Computed values

| Formula | Space group | Method | CBM effective mass [m_0] |
|---|---|---|---|
| K2LiGaF6 | Fm-3m | HSE06 hybrid DFT | 0.63 |